Q: What does HSE06 give for Rh_{W} in 2H-tungsten(IV) sulfide?
A: The nearest-neighbour Rh–S distance, charge state +1 is 2.28 Å, the off-center distance of the Rh dopant, charge state +1 is 0.37 Å, the nearest-neighbour Rh–S distance, charge state 0 is 2.27 Å, the off-center distance of the Rh dopant, charge state 0 is 0.48 Å, the nearest-neighbour Rh–S distance, charge state -1 is 2.28 Å and the off-center distance of the Rh dopant, charge state -1 is 0.55 Å.

Task: estimate the transition-state theory on PBE0-D3(BJ)//ωB97M-V result for the gas-phase reaction AlCl3 + H2S → AlCl2(SH) + HCl (remark: not checked against measurements; the saddle lies below the separated products; the barrier from the reactants' complex may be much higher).
Answer: log10(k_obs/s⁻¹) under pseudo-first-order conditions, 100 Pa co-reactant, 200 °C 3.1, log10(k_obs/s⁻¹) under pseudo-first-order conditions, 100 Pa co-reactant, 300 °C 3.3 and log10(k_obs/s⁻¹) under pseudo-first-order conditions, 100 Pa co-reactant, 400 °C 3.2

Q: What does HSE06-D3(BJ)//r2SCAN+rVV10 give for the reaction N-SiH2(NEt2)* + N → N-SiH(NEt2)* + NH (hydrogen abstraction by a radical; following N-H* + SiH2(NEt2)2 → N-SiH2(NEt2)* + HNEt2; the grafted Si is bonded to one NH of the surface) on β-Si₃N₄(0001) functionalized with 6.0 NH₂ and 6.0 NH per square nanometer (1.50 nm² supercell) (remark: not checked against measurements; no other adsorption site was searched)?
A: The adsorption energy E_ads of the reactant (negative = exothermic) is -0.07 eV.

Q: What does PBE0-D3(BJ)//ωB97X-D3(BJ) give for gaseous CrI2 (name: chromium diiodide) (remark: not checked against measurements; probably a little low, as the bonds to iodine come out too short)?
A: The vertical electron affinity (VEA) is 2.64 eV.

Q: What does RPBE//rev-vdW-DF2 give for an overlayer of OH species on the ZrSi₂(021) slab terminated by Si atoms (bulk axes c < a < b) (surface cell area 0.92 nm²) (remark: not checked against measurements; the surface itself rearranges; at best metastable in rev-vdW-DF2)?
A: The mean reaction energy per adsorbate for forming the adlayer from H₂O(g) and H₂(g), at 13.1 nm⁻² is -0.75 eV.

Task: estimate the r2SCAN+rVV10//rev-vdW-DF2 result for the Al(C₂H₅)₃* + ScBr₃* → Al(C₂H₅)₃Br* + ScBr₂* step on the (111) surface of Al₃Sc with mixed Al/Sc termination (remark: the same calculation in rev-vdW-DF2 missed its lab check; the saddle is only one stage's, and another may be higher; DFT didn't follow the whole path).
Answer: energy barrier measured from the isolated adsorbed reactants 1.49 eV

Q: What does PBEsol give for hexagonal cobalt metal (P6₃/mmc, #194)?
A: The DOS_bulk(E_F) is 0.832 states/(eV atom).

Q: What does ωB97X-D3(BJ) give for gaseous RuH(NHSi(NH2)3)(cymene) (cymene: p-cymene)?
A: The electric dipole moment is 1.89 D.